Calculations on the elementary step *AlH → *Al + *H on Rh(111) with rev-vdW-DF2 (remark: this method puts whole depositions too far uphill) yield a reaction energy (each species adsorbed separately) of -0.19 eV.
Calculations on TaI_ads + H_ads -> Ta_ads + HI_ads on TaSi2(10-12) (Si-terminated) with RPBE//rev-vdW-DF2 (remark: this method puts whole depositions too far uphill) yield a reaction energy (each species adsorbed separately) of 2.62 eV.